DFT results

Crystal & Symmetry & Functional & Shear modulus G [GPa] & E [GPa] \\
\hline
ZrMoGe & Pnma & r2SCAN & 97 & 246 \\